| compound | case | theory | remark | result |
|---|---|---|---|---|
| wurtzite Al0.75Sc0.25N with 12.5% B on the cation sublattice | fully relaxed Al30Sc12B6N48 supercell, one special quasi-random structure | r2SCAN+rVV10 | - | density 3.354 g/cm³; effective polar phonon frequency (perpendicular to c) 579 cm-1; effective polar phonon frequency (along c) 494 cm-1 |
| hydrogen interstitial defect in amorphous In-Ga-Zn oxide of metal composition In:Ga:Zn = 1:3:6 | site-averaged (n = 6), hydroxyl O bound to 1 In and 2 Zn | HSE06 | a learned potential made the glass; not checked against measurements | lowest single-hop barrier (charge +1, the proton moves to another O) 0.72 eV |
| amorphous SiO2 with 4.1 OH per nm² | tetrakis(ethylmethylamido)hafnium adsorbed on a full inhibitor layer of bis(dimethylamino)dimethylsilane (bound by SiMe2(NMe2)2 + H* → SiC4H12N* + C2H7N; 2.1 per nm²), 1.45 nm² cell | HSE06-D3(BJ)//r2SCAN+rVV10 | not checked against measurements; one patch of a glass that a learned potential made; the slab has a lower form | molecular adsorption energy (negative if bound) -0.86 eV |
| B19 IrMo | - | r2SCAN with spin–orbit coupling | not checked against measurements; the phonons aren't converged | electron-phonon coupling constant λ 0.538; transport electron-phonon coupling constant λ_tr (along a) 0.550; transport electron-phonon coupling constant λ_tr (along b) 0.584; transport electron-phonon coupling constant λ_tr (along c) 0.457; logarithmic average phonon energy ω_log 19.9 meV |
| Co(CO)3(NO) adsorbed on bare Ru(0001) | coverage 0.99 per nm², intact | vdW-DF2 | partly dissociated, with a bond stretched by over 18% | shortest bond from adsorbate Co to surface Ru 2.58 Å |
| excess Si atom in non-crystalline Ta50C25N25 | atom relaxed after insertion at the largest voids, unweighted mean over sites | r2SCAN | not checked against measurements; a learned potential made the glass; the glass settled further at some sites | solution energy (against bulk Si) 0.67 eV |
| R3m-phase InGaZnO4 doped on the Ga site at Ti/(Ti + Ga) = 25 at.% (3.1×10²¹ Ti atoms/cm³) | non-SOC calculation, crystal with distinct Ga and Zn layers, ordered array of charge-neutral dopants, undoped lattice constants from r2SCAN | r2SCAN | not checked against measurements; dopant states pin the Fermi level, so the carrier count is an estimate | mean energy of the lowest majority-spin Ti d level in the conduction band (above the valence band edge) 3.48 eV; bottom of the lowest majority-spin Ti d level in the conduction band (above the valence band edge) 3.32 eV; top of the lowest majority-spin Ti d level in the conduction band (above the valence band edge) 3.50 eV; filling of the lowest majority-spin Ti d level in the conduction band 43 %; share on Ti of the lowest majority-spin Ti d level in the conduction band 77 % |
| second intermediate in the aqueous cleavage of the Ga-O bond of [Ga(OH)3-OSi(OH)3]⁻ (a cluster model of a silicate of Ga) by HF with H3O⁺ | 3 further explicit waters, etchant at 1 mol/L, its parts already together, a path on which the metal first binds the new group; at this point: with the bond whole and a new group other than water on the metal | ωB97M-V/SMD//B3LYP-D4 | - | Ga-O Wiberg bond order (bond to the leaving group) 0.37; intrinsic atomic orbital charge on the central Ga 1.38 e; intrinsic atomic orbital charge on the leaving O -0.86 e; Ga-F Wiberg bond order (new bond) 0.53 |